DFT results

According to r2SCAN meta-GGA, Ag2CaSiO4 (space group I-42m) has a ρ_calc of 5.360 g/cm^3, an average nearest-neighbor distance of 1.908 Å, a lattice constant a of 6.006 Å, a c lattice constant of 5.976 Å and a mean Ag-site bond distance (CN = 4) of 2.328 Å. In the lab, HfS2 (hexagonal, P-3m1) shows a density of 6.03 g/cm³ (theoretical density). At the DFT (PBE) level, HfS2 (space group Pa-3) shows a ρ_calc of 6.484 g/cm^3, an average nearest-neighbor distance of 2.572 Å, a lattice constant a of 6.287 Å and a d_min(Hf–any atom) of 2.572 Å.